When Ta3NbV2N6 (P3) is calculated with MACE-MPA-0 (machine-learned potential), the bulk modulus B is 294 GPa.
When GaIn₃Se₄ (Pm, monoclinic) is calculated with r2SCAN+D3(BJ), the reciprocal of the direction-averaged inverse hole effective mass is 0.199 m_0.
We ran DFT (r2SCAN) on Ag₂Al₅Cu₂Ni (Cm, monoclinic) (remark: doubtful: it includes the strain energy of another functional's geometry) and found that its formation energy per atom is -0.2 eV per atom.
When Al on a lattice site (Al_In) in body-centered tetragonal indium metal (1 in 27) is calculated with DFT-LDA, the unit cell dimension a is 3.305 Å, the c lattice constant is 4.459 Å, the average of the 12 shortest interatomic distances from the doping site is 3.212 Å and the relative change in volume per atom is -0.879 %.
When neutral Li on the Hf site (Li_Hf) in HfLi₂MoO₆ (R3, rhombohedral) (40-atom cell) is calculated with DFT (PBEsol), the mean outward relaxation of the nearest neighbours around the defect is 0.098 Å and the greatest distance moved by any host atom is 0.260 Å.
We ran DFT (PBEsol) on the (001) face of rock-salt aluminium nitride (10.1 Å film) and found that its mean nearest-neighbour distance is 2.012 Å, its film thickness (nucleus to nucleus) is 8.174 Å and its minimum atomic pair distance r_min is 1.996 Å.
We ran DFT (PBE) on Bi₂GeS₈Sb₂Sn (R3m, rhombohedral) (remark: doubtful: it includes the strain energy of another functional's geometry) and found that its alloy formation enthalpy from the R3m parent compounds SnBiSbS₄ and GeBiSbS₄ is 1.579 meV atom⁻¹.
We ran DFT-LDA on Ga4AlP5 (R3m) and found that its unit cell dimension a is 3.822 Å, its c lattice constant is 46.81 Å, its density is 3.876 g/cm3, its mean nearest-neighbour distance is 2.338 Å and its minimum atomic pair distance r_min is 2.335 Å.
We ran mBJ on substitutional Nb on the Zr site (Nb_Zr) in m-zirconium(IV) oxide (12.5% Nb) and found that its total spin magnetic moment of the cell is 1 Bohr magnetons and its highest spin moment of any atom is 0.881 Bohr magnetons.
We ran rev-vdW-DF2 on Br₂CoCrS₂ (Pmm2, orthorhombic) and found that its total magnetic moment per atom is 0.5 μ_B/atom.
When the (001) surface of monoclinic HfO2 (P21/c) (13.2 Å film) is calculated with HSE06+D3(BJ), the VBM depth below vacuum is 8.1 eV.
We ran r2SCAN+rVV10 on In substituting for Ge (site 3 of 4) in Ge4SSe3 (Pm) (1 in 16) and found that its unit cell dimension a is 4.521 Å, its lattice parameter b is 3.749 Å, its c lattice constant is 10.82 Å, its average of the 3 shortest interatomic distances from the doping site is 2.785 Å and its relative change in volume per atom is -0.256 %.
When a neutral Br vacancy in wurtzite LiBr (P63mc) (36-atom cell) is calculated with r2SCAN+rVV10, the total spin magnetic moment of the cell is 1 Bohr magnetons and the highest spin moment of any atom is 0.027 Bohr magnetons.
We ran DFT (r2SCAN) on Ge₂Si (Pmn2₁, orthorhombic) and found that its unit cell dimension a is 3.952 Å, its lattice parameter b is 11.86 Å and its c lattice constant is 5.577 Å.
We ran PW91 on AlGaN₅Sc₃ (Imm2, orthorhombic) and found that its computed VBM–CBM gap is 0.9 eV.
When NaAg3Li4Se4 (P-43m) is calculated with DFT (PBE), the density is 4.547 g/cm3, the mean nearest-neighbour distance is 2.721 Å, the unit cell dimension a is 6.317 Å, the mean separation ⟨d⟩ between sodium and its 4 closest neighbors is 2.778 Å and the mean separation ⟨d⟩ between silver and its 4 closest neighbors is 2.721 Å.
When HfZrN2 (Pmmn) is calculated with DFT (r2SCAN), the N(E) within ~0.2 eV of E_F is 0.226 states/eV per atom.
When GeSiTi₂ (Cmmm, orthorhombic) is calculated with DFT (PBEsol), the unit cell dimension a is 3.641 Å, the lattice parameter b is 4.320 Å, the c lattice constant is 7.538 Å, the density is 5.502 g/cm3, the mean nearest-neighbour distance is 2.597 Å and the minimum atomic pair distance r_min is 2.574 Å.
When the (100) face of Al₂Ca₃GaSb (Imm2, orthorhombic) (8.6 Å film) is calculated with DFT-LDA, the N(E) within ~0.2 eV of E_F is 0.424 states/eV per atom.
When AlGaSb₂ (Cm, monoclinic) is calculated with DFT (PBEsol), the N(E) within ~0.2 eV of E_F is 0.399 states/eV per atom.
We ran optB88-vdW on a neutral S vacancy (V_S) in hexagonal cadmium monosulfide (36-atom cell, S-rich) (remark: doubtful: it includes the strain energy of another functional's geometry) and found that its formation energy E_f is 2.8 eV.
When a sheet of AsCl₃I₃Sb (P3, trigonal) (2 layers) is calculated with r2SCAN+D3(BJ) (remark: doubtful), the EA is 4.2 eV.
We ran rev-vdW-DF2 on a sheet of Br₄Cd₃Cl₂ (P1̄, triclinic) (1 layer) and found that its EA is 4.2 eV.
When substitutional Pb on the Sc site (Pb_Sc) in CuSScTe (Pmm2, orthorhombic) (1 in 8) is calculated with DFT-LDA, the computed E_gap (HOMO-LUMO) is 0.000 eV.
We ran DFT (r2SCAN) on the (001) face of YNbO₄ (yttrium orthoniobate) (P2/c, monoclinic) (7.9 Å film) and found that its EA is 3.5 eV.
We ran DFT-LDA on the (110) face of AgCuNiSn (F4̄3m, cubic) (8.9 Å film) and found that its N(E) within ~0.2 eV of E_F is 0.455 states/eV per atom.
When the (101̄1) face of ilmenite sodium metaantimonate (18.0 Å film) is calculated with DFT (r2SCAN), the EA is 4.4 eV.
When the (100) face of GaSb (gallium(III) antimonide) (I4̄m2, tetragonal) (5.4 Å film) is calculated with DFT (PBEsol), the workfunction is 4.4 eV. In the lab, GaSb (F-43m) shows a work function of 4 eV (single crystal, (100) face, p-type).
We ran DFT (PBEsol) on the (110) face of CaF2-type platinum dialuminide (8.4 Å film) and found that its workfunction is 4.5 eV.
When O₈Si₂SnZr (I4̄m2, tetragonal) is calculated with DFT (PBE), the reciprocal of the direction-averaged inverse hole effective mass is 2.389 m_0.
We ran PBEsol+U on Ba₂MoO₈RuSr₂ (Amm2, orthorhombic) (remark: doubtful: it includes the strain energy of another functional's geometry) and found that its alloy formation enthalpy from the I4mm parent compounds BaSrRuO₄ and BaSrMoO₄ is -69.00 meV atom⁻¹.
When the (100) surface of SnGeO4 (P-421m) (4.7 Å film) is calculated with PBE+D3(BJ), the VBM depth below vacuum is 8.3 eV.